DFT results

(001) gallium phosphide surface [P4_2/mnm], 5.8-Å-thick slab
functional: PBEsol
electron affinity: 4.8 eV
experimental value: GaP (cubic, F-43m): electron affinity 4 eV

B2 iron monoaluminide, Mo(Fe), 1 out of 16
functional: r2SCAN
remark: doubtful
density of electronic states g(E) within roughly 0.4 eV on either side of the Fermi level: 0.721 states/eV per atom
spin polarisation near the Fermi level: -64.65 %
total spin moment per cell: 19.58 μ_B
largest on-site spin moment: 2.179 μ_B